DFT results

When Hf3Ta2N5 (C2/m, No. 12) is calculated with rev-vdW-DF2 (remark: doubtful: it includes the strain energy of another functional's geometry), the E_f is -1.60 eV/atom.

We ran r²SCAN+D3(BJ) on TaSe2 (P-6m2, No. 187) and found that its a is 3.451 Å, its length of lattice vector c is 25.69 Å, its calculated density is 8.495 g cm⁻³, its avg. NN distance rNN is 2.593 Å, its minimum first-shell distance around Se is 2.591 Å and its d_max from Se to its first coordination shell is 2.595 Å. In the lab, it shows a = 3.436 Å (4Ha) and a density of 8.665 g/cm³ (4Ha).

When MnAl6Si2 (P-62m, No. 189) is calculated with DFT-LDA, the DOS within ~0.2 eV of EF is 0.327 states/eV per atom.

When HfTaO4 (P-421m, No. 113) is calculated with PET-OMat-S (machine-learned potential), the second-order elastic constant C44 is 84.89 GPa, the Poisson's ratio (Hill) is 0.330, the longitudinal sound velocity vl (polycrystalline) is 6.011 km/s, the transverse acoustic velocity vT in polycrystalline form is 3.025 km/s and the θD^el is 436.7 K.

We ran DFT (r2SCAN) on AgCu4NiSn2 (Pm, No. 6) (ε_biax = +2% in the (010) plane, all other strains zero) and found that its avg. NN distance rNN is 2.616 Å, its minimum first-shell distance around Ag is 2.655 Å and its d_max from Ag to its first coordination shell is 2.978 Å.

When Pd3Cu2 (R-3m, No. 166) is calculated with DFT (PBEsol), the DOS within ~0.2 eV of EF is 1.008 states/eV per atom.

We ran optB88-vdW on ordered ScSe0.2Te0.8 (R-3m, No. 166) and found that its computed bandgap energy is 0.00 eV.

We ran rVV10 on CTe14 (R-3m, No. 166) and found that its median optical transition energy is 1.764 eV.